Computed values

r2SCANh gives PbSbO2Br (Cmcm) a volume of 20.0 Å³/atom.
r2SCAN+U gives Fe1 Mo1 O7 V1 (P-1) a density of 3.63 g/cm³.